- non-crystalline HfO₂ with 6.7 surface OH groups per square nanometer, reaction C6H15OSi* + H2O → C6H16OSi + OH* at a full inhibitor layer of butyl(dimethylamino)dimethylsilane (bound by SiMe2(nBu)(NMe2) + H* → SiC6H15* + C2H7N; 2.5 per nm²), 1.19 nm² cell: r2SCAN+rVV10 (remark: one patch of a glass that a learned potential made; other bonds change too) O-Hf distance of the bond formed in the reaction, in the product geometry 2.01 angstrom